DFT results

compound; case; functional; remark; result
x = 1.75 composition of a-SiOₓ modeled by Si40O70; reaction Si-Si + NH3 → Si-NH2 + H-Si of one molecule with one Si-Si bond, at one 2.35 Å bond picked as typical, with the attacked Si bonded to 3 O and 1 Si, and the leaving Si to 3 O and 1 Si at angles of 102°, 103° and 132° to the bond, before the molecule comes; r²SCAN+rVV10; the glass is a bond-switching model; "atoms-in-molecules (AIM) charge on the Si undergoing attack 2.55 e; atoms-in-molecules (AIM) net charge of the leaving silicon 2.36 e"
Si-rich a-SiN:H with 13 at.% H (Si52N56H16 model); reaction Si-Si + H2 → Si-H + H-Si of one molecule with one Si-Si bond, at one 2.37 Å bond picked as typical, with the attacked Si bonded to 1 H, 2 N and 1 Si, and the leaving Si to 2 N and 2 Si at angles of 105°, 115° and 124° to the bond, with the molecule beside it, before it reacts; r²SCAN+rVV10; the glass is a bond-switching model; "atoms-in-molecules (AIM) charge on the Si undergoing attack 2.30 e; atoms-in-molecules (AIM) net charge of the leaving silicon 1.73 e; q_Bader(attacking H of the molecule) -0.04 e; partial charge (Bader) on the transferred H -0.08 e"